First-principles data

Compound & Space group & Case & Theory & Result \\
\hline
Cu$_2$HgSiSe$_3$S & Cm & neutral vacancy on the sulfur sublattice, S-rich conditions & HSE06 & E$_{form}$ 2.26 eV \\
Mg$_2$AsN$_3$ & Cmc2$_1$ & start: r²SCAN & GW (G₀W₀@r2SCAN) & computed band gap 4.71 eV \\
CuTe$_8$S$_7$O$_{32}$ & P1 & - & HSE06 & computed band gap 3.37 eV \\
cubic CdS & F-43m & - & an optimally tuned hybrid (PBE-based) & tuned short-range exact-exchange mixing parameter 29.7 %; mean-square spread of the Wannier orbital chosen for optimal tuning 2.77 Å² \\
Ce$_2$SbTe & P4/mmm & - & r2SCAN+rVV10 & formation enthalpy -1.56 eV per atom \\
Ag₂HgSnTe₂Se₂ & C2, no. 5 & - & HSE06 & computed lowest direct bandgap 0.52 eV \\
La$_{35}$YMo$_6$O$_{72}$ & P1 & - & r2SCAN & cell volume per atom 15.9 A^3/atom \\
Li$_2$CaGeSe$_4$ & I-42m & - & HSE06+D3 & cell volume per atom 21.5 A^3/atom \\
K$_2$Ca(SeO$_3$)$_2$ & R-3 & - & r2SCAN+rVV10 & computed band gap 4.80 eV \\
Dy$_2$PtSi$_3$ & Fmmm & - & r2SCAN & formation enthalpy -1.10 eV per atom \\
GeSb$_2$Se$_4$ & R3m & - & HSE06 & computed lowest direct bandgap 0.32 eV; bandgap calculated with spin–orbit coupling (SOC) 0.11 eV \\
Ba$_2$PbGeO$_5$ & P2$_1$ & (001) slab & r2SCAN & E$_{vac}$ − E$_{VBM}$ 3.57 eV \\
Cs$_6$CaTe$_4$ & P6$_3$mc & - & r2SCAN+rVV10 & computed band gap 2.24 eV \\
Sm$_8$Pd$_7$InSb$_{16}$ & I-4m2 & - & PBEsol & cell volume per atom 23.4 A^3/atom \\
Fe$_5$SiB$_2$ & I4/mcm & helium interstitial defect & r2SCAN & binding energy of an extra helium atom to the host lattice -3.81 eV; relaxation volume of one He interstitial 7.3 Å3; He-induced change in net cell magnetic moment (one atom added) 0.07 μ_B \\
Sr2V3O9 & Cc & (010) surface & r2SCAN+U+rVV10 & E$_{surf}$ 0.89 J/m^2 \\